Computed values

Formula  System  Method  Remark  Thermodynamic energy threshold E_thr at 0 K [eV]
dissociative (e,2e) reaction of gas-phase AlH3(NH3) leading to neutral AlH2(NH3) and the H⁺ ion  -  r2SCAN-D4//ωB97X-D3(BJ)  not checked against measurements  17.17
the gas-phase ion-pair formation e⁻ + Mo(allyl)(CO) → Mo(allyl)⁻ + CO⁺ + e⁻  -  B2GP-PLYP-D3(BJ)//ωB97X-D3(BJ)  not checked against measurements; a ground state's spin is unsure; spin-contaminated  15.25
dissociative (e,2e) reaction of gas-phase PO2I leading to neutral PO2 and the I⁺ ion  -  PBE0-D3(BJ)//ωB97X-D3(BJ)  not checked against measurements  12.61
reaction InH2I(g) + e⁻ → InH2⁺(g) + I⁻(g) + e⁻  -  B2GP-PLYP-D3(BJ)//ωB97X-D3(BJ)  not checked against measurements  6.84
the gas-phase dissociative ionization e⁻ + CFCl2Br → CCl2Br + F⁺ + 2 e⁻  -  B2GP-PLYP-D3(BJ)//ωB97X-D3(BJ)  this method's mean absolute error is over its lab check's limit  21.73
La⁻ production from gas-phase LaBr by electron attachment with Br atom loss  -  r2SCAN-D4//ωB97X-D3(BJ)  not checked against measurements; includes a large, rough spin-orbit shift; a ground state's spin is unsure; an atom's spin-orbit lowering may be too small  4.08
the gas-phase dissociative ionization e⁻ + RhFCl2 → RhCl2 + F⁺ + 2 e⁻  -  ωB97M-V//ωB97X-D3(BJ)  not checked against measurements  20.16
gas-phase dissociative ionization e⁻ + SiCl(OMe)2 → SiCl(OMe)⁺ + OCH3 + 2 e⁻  -  ωB97M-V//ωB97X-D3(BJ)  not checked against measurements  11.81
gas-phase ion-pair formation e⁻ + IrCp → Ir⁻ + Cp⁺ + e⁻  -  r2SCAN-D4//ωB97X-D3(BJ)  not checked against measurements  9.65
gas-phase dissociative electron attachment e⁻ + InMe2(dmp) → InMe(dmp) + CH3⁻  dmp: 3-dimethylaminopropyl  ωB97M-V//ωB97X-D3(BJ)  not checked against measurements  2.80
the gas-phase dissociative electron attachment e⁻ + GeFI3 → GeFI2⁻ + I  -  r2SCAN-D4//ωB97X-D3(BJ)  not checked against measurements  -1.34
dissociative (e,2e) reaction of gas-phase IrBr3 leading to neutral IrBr2 and the Br⁺ ion  -  ωB97M-V//ωB97X-D3(BJ)  not checked against measurements  13.53
gas-phase dissociative ionization e⁻ + ZnH(OMe) → Zn(OMe) + H⁺ + 2 e⁻  -  CCSD(T)//ωB97X-D3(BJ)  not checked against measurements  17.07
dissociative attachment process e + BOBr → Br + BO⁻ in the gas phase  -  PBE0-D3(BJ)//ωB97X-D3(BJ)  not checked against measurements  2.00
gas-phase DEA channel Hf(SiH3)Cl3 + e⁻ → HfCl3⁻ + SiH3  -  B2GP-PLYP-D3(BJ)//ωB97X-D3(BJ)  not checked against measurements  1.38
the gas-phase dissociative electron attachment e⁻ + WHF5 → WHF4 + F⁻  -  B2GP-PLYP-D3(BJ)//ωB97X-D3(BJ)  not checked against measurements  0.97